{"formula": "PbHg₂F₆", "sg": "Immm", "case": "element: F, temperature: 800, vacancies: 0", "xc": "PET-MAD, by classical dynamics", "log10 of the F tracer diffusivity (or its upper bound) at 800 K in the defect-free crystal from universal MLIP molecular dynamics [cm²/s]": -4.84, "universal-MLIP MD log₁₀(σ) for F ion conduction in the defect-free lattice at T = 800 K (value or upper bound) [S/cm]": 0.57, "F diffusion activation energy E_a (defect-free crystal, universal MLIP MD) [eV]": 0.30}
{"formula": "cubic perovskite potassium zinc fluoride", "case": "element: F, temperature: 800, vacancies: 0", "xc": "PET-MAD, by classical dynamics", "remark": "an upper limit", "log10 of the F tracer diffusivity (or its upper bound) at 800 K in the defect-free crystal from universal MLIP molecular dynamics [cm²/s]": -8.29, "universal-MLIP MD log₁₀(σ) for F ion conduction in the defect-free lattice at T = 800 K (value or upper bound) [S/cm]": -3.29}